Calculated properties

VS2 (Fmm2) by rev-vdW-DF2 → reflectance at 589 nm 45.29 %, refractive index at 589 nm 3.444, extinction coefficient at 589 nm 2.331, refractive index at 193 nm 1.086, extinction coefficient at 193 nm 1.792
Hf$_2$Ir$_2$Co$_2$InPb (P-4m2) by DFT-PBEsol → reflectance at 589 nm 51.79 %, refractive index at 589 nm 4.105, extinction coefficient at 589 nm 2.828, refractive index at 193 nm 1.852, extinction coefficient at 193 nm 2.442